DFT results

Q: What does PBEsol give for AgNbN2 in R-3m (remark: doubtful)?
A: The electron effective mass is 0.37 m_e.

Task: estimate the PBEsol result for FePdCo4 in Cm, No. 8.
Answer: density 9.700 g/cm³, mean distance to the nearest neighbour 2.453 Å, lattice constant a 8.349 Å, lattice constant b 2.533 Å, lattice constant c 7.092 Å and β of the conventional cell 114.7 °